Computed values

Within HSE06 on r2SCAN+rVV10 geometries, rock salt ZnO with Ge on 2.08% of the cation sites and compensating vacancies on 2.08% of the cation sites (stress-free, one quasi-random Zn46GeO48 cell) (remark: not checked against measurements) is found to have a VBO vs. wurtzite phase, anion-site alignment of -0.12 eV and a conduction band edge position relative to the wurtzite conduction band edge, aligned at the anions of 0.26 eV.
hafnium- and carbon-doped cubic rocksalt AlN (2.08% of cation sites and 2.08% of anion sites, respectively) (stress-free, Al47HfCN47 SQS supercell, one configuration) was studied in HSE06 on r2SCAN+rVV10 geometries (remark: not checked against measurements), where its VBO vs. wurtzite phase, anion-site alignment equals 0.63 eV and its conduction band edge position relative to the wurtzite conduction band edge, aligned at the anions equals 0.32 eV.
layered hexagonal AlN co-doped with 4.17 cat% Sr and 4.17 cat% Hf, held flat (stress-free, Al44Sr2Hf2N48 SQS supercell, one configuration) was studied in HSE06 on r2SCAN+rVV10 geometries (remark: not checked against measurements), where its VBO vs. wurtzite phase, anion-site alignment equals 0.61 eV and its conduction band edge position relative to the wurtzite conduction band edge, aligned at the anions equals -0.05 eV.
NaCl-type AlN with 16.7% Be and 16.7% Ge substitution on the cation sublattice (stress-free, Al32Be8Ge8N48 SQS supercell, one configuration) was studied in HSE06 on r2SCAN+rVV10 geometries (remark: not checked against measurements), where its VBO vs. wurtzite phase, anion-site alignment equals 0.15 eV and its conduction band edge position relative to the wurtzite conduction band edge, aligned at the anions equals -0.22 eV.
layered hexagonal (held flat) GaN with Li on 16.7% of the cation sites and Ta on 16.7% of the cation sites (stress-free, one quasi-random Ga32Li8Ta8N48 cell) was studied in HSE06 on r2SCAN+rVV10 geometries (remark: not checked against measurements), where its VBO vs. wurtzite phase, anion-site alignment equals 0.00 eV and its conduction band edge position relative to the wurtzite conduction band edge, aligned at the anions equals -0.36 eV.
Within HSE06 on r2SCAN+rVV10 geometries, layered hexagonal (held flat) GaN with Li on 12.5% of the cation sites and Ta on 12.5% of the cation sites (stress-free, one quasi-random Ga36Li6Ta6N48 cell) (remark: not checked against measurements) is found to have a VBO vs. wurtzite phase, anion-site alignment of 0.25 eV and a conduction band edge position relative to the wurtzite conduction band edge, aligned at the anions of 0.34 eV.
Within HSE06 on r2SCAN+rVV10 geometries, NaCl-type Al0.67Sc0.33N with 4.17% Ca and 4.17% Ti substitution on the cation sublattice (stress-free, Al28Sc16Ti2Ca2N48 SQS supercell, one configuration) (remark: not checked against measurements) is found to have a VBO vs. wurtzite phase, anion-site alignment of 1.07 eV and a conduction band edge position relative to the wurtzite conduction band edge, aligned at the anions of -0.62 eV.
rock salt Al0.67Sc0.33N with P on 2.08% of the anion sites (stress-free, Al32Sc16PN47 SQS supercell, one configuration) was studied in HSE06 on r2SCAN+rVV10 geometries (remark: not checked against measurements), where its VBO vs. wurtzite phase, anion-site alignment equals 0.75 eV and its conduction band edge position relative to the wurtzite conduction band edge, aligned at the anions equals -0.73 eV.
NaCl-type AlN with 8.33% Be and 8.33% Ti substitution on the cation sublattice (stress-free, Al40Be4Ti4N48 SQS supercell, one configuration) was studied in HSE06 on r2SCAN+rVV10 geometries (remark: not checked against measurements), where its VBO vs. wurtzite phase, anion-site alignment equals 0.64 eV and its conduction band edge position relative to the wurtzite conduction band edge, aligned at the anions equals -0.11 eV.
sphalerite-type GaN with Fe occupying 8.33% of the cation sublattice (stress-free, Ga44Fe4N48 SQS supercell, one configuration) was studied in HSE06 on r2SCAN+rVV10 geometries (remark: not checked against measurements; an electronic state is unsure), where its VBO vs. wurtzite phase, anion-site alignment equals 0.08 eV and its conduction band edge position relative to the wurtzite conduction band edge, aligned at the anions equals -0.32 eV.